gaseous Mn(CO)4, name: tetracarbonylmanganese by ωB97M-V//ωB97X-D3(BJ) => Mn 3d contribution to the orbital occupied by the extra electron at the optimized anion geometry 42 %, C 2p contribution to the orbital occupied by the extra electron at the optimized anion geometry 30 %, O 2p contribution to the orbital occupied by the extra electron at the optimized anion geometry 14 %, C 2s contribution to the orbital occupied by the extra electron at the optimized anion geometry 5 %, proportion of the additional electron's orbital in the relaxed negative ion not described by the free atoms' occupied shells 5 %, rms radius of the added electron's orbital at the anion equilibrium geometry 1.8 Å
the reaction C2* → 2 C* on Si-terminated tetragonal MoSi2(112) by optB88-vdW//rev-vdW-DF2 (remark: the same calculation in rev-vdW-DF2 missed its lab check; the surface itself rearranges; a much lower path may exist) => activation barrier relative to the adsorbed reactant 1.98 eV